crystal, symmetry, system, method, result
Mg3HgS4, P-43m, (110) surface, r2SCAN+rVV10, surface energy 0.67 J/m2
Ti5WC6 (titanium tungsten carbide), "C2/m, monoclinic", -, r2SCAN, net magnetic moment 0.00 μB/atom
(111) CsSH surface, "P21/m, monoclinic", -, r2SCAN+rVV10, surface energy 0.20 J/m2
Pb5S2Br6, C2/m, (20-1) surface, r2SCAN+rVV10, ionization energy 6.23 eV
PdSnSe, P213, -, r2SCAN+rVV10, formation energy -0.53 eV/atom
WSiO5, "Pnma, orthorhombic", -, r2SCAN, bulk modulus 166 GPa
HfTe, P-6m2, -, r2SCAN, shear modulus 61 GPa; Young's modulus 154 GPa
AgSbS, "Pnma, orthorhombic", -, r2SCAN+rVV10, density 5.45 g/cm³; energy above competing phases 72 meV/atom; cohesive energy 3.12 eV/atom
Hf4C3As, "P63/mmc, hexagonal", -, r2SCAN, formation energy -1.11 eV/atom
NiCuAl, P-3m1, -, r2SCAN, computed band gap 0.00 eV
PtSe2 (platinum selenide), "R-3m, rhombohedral", -, DD-r2SCANH with spin-orbit coupling, excess of the least direct gap over the band gap by DD-r2SCANH 0.48 eV
(211) TaBaO2N surface, "P4/mmm, tetragonal", -, r2SCAN+rVV10, surface energy 1.44 J/m2